Computed values

vdW-DF2 predicts that Pb incorporated on the Ag sublattice (8-fold site) in hessite (silver telluride) (with 6.25% lead) has a calculated gap between the highest occupied and lowest unoccupied levels of 0.000 eV.

PBE0 predicts that N incorporated on the O sublattice (site 5 of 6) in TiZrSi2O8 in Pm (with 12.5% nitrogen) has a calculated gap between the highest occupied and lowest unoccupied levels of 3.619 eV, a total magnetic moment per cell of 1 Bohr magnetons and a maximum atom-resolved spin moment of 0.553 Bohr magnetons.

DFT-r2SCAN gives Si substituting for Pb in La5Pb3Cl in P63/mcm (1 in 12) a calculated gap between the highest occupied and lowest unoccupied levels of 0.000 eV.

DFT-PBE predicts that a neutral F interstitial in SiGe in Pmma (under +3% of biaxial strain in the (010) plane ({110} on the underlying cubic axes), 32-atom cell) has a calculated gap between the highest occupied and lowest unoccupied levels of 0.000 eV.

PBE+D3(BJ) gives In incorporated on the Ga sublattice (next to 4 As) in Ga3As2Sb in I-4m2 (substitution level 1/15) a calculated gap between the highest occupied and lowest unoccupied levels of 0.000 eV.

DFT-PBE predicts that Sn incorporated on the As sublattice in GaInAsSb in R3m (with 14.3% tin) has a calculated gap between the highest occupied and lowest unoccupied levels of 0.000 eV.

DFT (LDA) gives Sb substituting for S (site 3 of 8) in HgZnS2 in P3m1 (12.5% Sb) a calculated gap between the highest occupied and lowest unoccupied levels of 0.000 eV.

vdW-DF-C09 predicts that V substituting for W in 2H-WSe2 in P63/mmc (under -0.5% of biaxial strain in the (0001) plane, 25% V) (remark: doubtful: the moment doesn't fit the electron count, so bands are partly filled on this k-mesh) has a calculated gap between the highest occupied and lowest unoccupied levels of 0.000 eV.

PBE0@PBE predicts that a neutral Al-on-B antisite defect in AlBN2 in P3m1 (-1% biaxial strain in the (0001) plane, 36-atom supercell) has a calculated gap between the highest occupied and lowest unoccupied levels of 6.118 eV.

DFT-PBEsol gives P incorporated on the Si sublattice (site 5 of 8) in SnGe3Si8 in P3m1 (substitution level 1/24) a calculated gap between the highest occupied and lowest unoccupied levels of 0.000 eV.

DFT-PBE gives a neutral In-on-Ga antisite defect in CuAu-type GaInAs2 (calculated in a cell of 32 atoms) a calculated gap between the highest occupied and lowest unoccupied levels of 0.000 eV.

WC gives P incorporated on the Ge sublattice (site 3 of 9) in SnGe3 in P3m1 (substitution level 1/27) a calculated gap between the highest occupied and lowest unoccupied levels of 0.000 eV.

DFT-r2SCAN gives the neutral O vacancy (site 3 of 6) in Zn2Cd3MgO6 in P3m1 (calculated in a cell of 36 atoms) a calculated gap between the highest occupied and lowest unoccupied levels of 0.104 eV.

DFT-r2SCAN gives Sn incorporated on the Zn sublattice (site 1 of 6) in Zn3MgO4 in P3m1 (with 16.7% tin) a calculated gap between the highest occupied and lowest unoccupied levels of 0.000 eV.

r²SCAN0 gives Bi incorporated on the Se sublattice in BeCdSeTe in P3m1 (substitution level 1/9) a calculated gap between the highest occupied and lowest unoccupied levels of 1.272 eV and a maximum atom-resolved spin moment of 0.426 Bohr magnetons.

PBE+D3(BJ) gives I substituting for Te in MoSTe in P-3m1 (under -0.8% of biaxial strain in the (0001) plane (on the ordered crystal's own axes), 25% I) a calculated gap between the highest occupied and lowest unoccupied levels of 0.000 eV.

DFT-PBEsol gives N incorporated on the O sublattice (next to 2 Ge and 1 Sn) in SnZrGeSiO8 in Pm (with 6.25% nitrogen) a calculated gap between the highest occupied and lowest unoccupied levels of 0.684 eV.

DFT (LDA) gives Mo2STe3 in P3m1 a calculated gap between the highest occupied and lowest unoccupied levels of 0.193 eV.

SCAN gives Ge substituting for Al in a sheet of AlN (1 in 16) a calculated gap between the highest occupied and lowest unoccupied levels of 0.000 eV.

DFT-PBEsol gives Cl incorporated on the S sublattice in Mo3WS2Te6 in P-6m2 (substitution level 1/6) a calculated gap between the highest occupied and lowest unoccupied levels of 0.000 eV.

PBEsol0 gives the neutral Ge vacancy in GeSi2N4 in Imma (calculated in a cell of 28 atoms) a calculated gap between the highest occupied and lowest unoccupied levels of 0.000 eV and a maximum atom-resolved spin moment of 0.480 Bohr magnetons.

DFT-HSE06 predicts that N incorporated on the O sublattice (4-fold site) in PbZrBa2O6 in I4/m (with 16.7% nitrogen) has a calculated gap between the highest occupied and lowest unoccupied levels of 0.865 eV, a total magnetic moment per cell of 1 Bohr magnetons and a maximum atom-resolved spin moment of 0.585 Bohr magnetons.

HSEsol gives the neutral Se vacancy (3-fold site) in a sheet of bismuth selenide (calculated in a cell of 35 atoms) a calculated gap between the highest occupied and lowest unoccupied levels of 0.801 eV.

PBE+D3(BJ) gives WSTe in P-6m2 a calculated gap between the highest occupied and lowest unoccupied levels of 0.000 eV.